{"formula": "ordered Ge0.75Sn0.25Te", "sg": "I-42m", "case": "at the lattice parameters of Cd3SnTe4", "xc": "PBEsol", "remark": "without LO-TO splitting", "highest phonon wavenumber at q = 0 (without LO–TO splitting) [cm-1]": 143}
{"formula": "RbGeSbBr6", "sg": "P312", "case": "+2% uniaxial strain along [0001]", "xc": "optB88-vdW", "remark": "doubtful: it relaxed to a cell whose proportions differ from the given one's by over 8%", "energy difference ΔE with respect to the unstrained lattice [meV per atom]": 0.407, "uniaxial normal stress (compression negative) [GPa]": 0.170}
{"formula": "CdGaAlSSe3", "sg": "P1", "xc": "HSE06", "remark": "without LO-TO splitting", "highest phonon wavenumber at q = 0 (without LO–TO splitting) [cm-1]": 418}
{"formula": "GaSb", "sg": "Fm-3m", "xc": "HSE06", "remark": "doubtful: it includes the strain energy of another functional's geometry", "ΔEf [eV atom⁻¹]": 0.06, "experiment": "GaSb (zincblende, F-43m): formation enthalpy = -43.9 kJ/mol (300 K)"}
{"formula": "YAg3P", "sg": "P4mm", "xc": "TM", "atomic volume [Å³/atom]": 19.1}
{"formula": "ordered Mo0.25W0.75O3", "sg": "P1", "xc": "r2SCAN", "static k value": 31.9}
{"formula": "Rb2HfClBr5", "sg": "I4mm", "xc": "HSE06+BSE", "Eb^exc of the direct-exciton ground state [eV]": 1.302, "excitation energy of the lowest-lying bright excitonic state [eV]": 3.342, "index of refraction at 589 nm (excitons included)": 2.042}
{"formula": "TiO", "sg": "P-6m2", "xc": "PBEsol+DMFT", "theoretical band gap [eV]": 0.00}
{"formula": "Zr2CO", "sg": "R-3m", "xc": "HSE06", "near-Fermi-level density of states (DOS, window half-width ≈ 0.2 eV) [states/eV per atom]": 0.232, "average Fermi velocity [10⁵ m/s]": 7.482, "Voigt–Reuss–Hill shear modulus [GPa]": 121.8, "polycrystalline Young's modulus (Hill) [GPa]": 306.9, "C11 [GPa]": 388.9, "C12 [GPa]": 146.3}
{"formula": "W4CuGa", "sg": "I422", "xc": "r2SCAN-L", "theoretical band gap [eV]": 0.00}
{"formula": "ordered Hf0.25Zr0.75Pd2", "sg": "Immm", "xc": "PBEsol", "atomic volume [Å³/atom]": 16.7}
{"formula": "Al2S3", "sg": "I41md", "xc": "HSE06", "theoretical band gap [eV]": 4.25, "experiment": "Al2S3 (wurtzite): band gap = 4.1 eV (298 K)"}